r2SCAN+rVV10 run on CrPd12Bi3 (P4/mmm) finished: density of electronic states g(E) within roughly 0.4 eV on either side of the Fermi level = 0.577 states/eV per atom, spin polarization near E_F = 29.11 %, largest on-site spin moment = 3.670 Bohr magnetons
PBEsol run on monoclinic ZnCdSeTe (Pm, no. 6), bismuth atom occupying a tellurium lattice site (Bi_Te) (next to 1 Cd and 3 Zn), 1 in 8 finished: ΔE_sub = 1.99 eV
r2SCAN+SOC run on tetragonal AlAg(110) surface (P4/mmm, no. 123), 10.1 Å film (remark: doubtful) finished: density of electronic states g(E) within roughly 0.2 eV on either side of the Fermi level = 0.361 states/eV per atom
HISS run on Pt3Cu2 (C2/m) finished: calculated bandgap energy = 0.00 eV